Calculated properties

With derived from the RPA on formation and cohesion (on PBEsol's orbitals), we obtain for shandite-type Ni3In2Se2 a formation energy per Se atom by the RPA of -1.21 eV. With r²SCAN+rVV10, we obtain for K2SnO2F2 (I4/mmm) a density of 4.12 g/cm³, an energy above competing phases of 72 meV/atom and a cohesive energy of 4.29 eV/atom. With r²SCAN, we obtain for GdPdAuIn (R-3m) a bulk modulus of 94 GPa. Calculations on Mn2Se3 (P-6m2) with r²SCAN yield a formation energy of -0.7 eV per atom.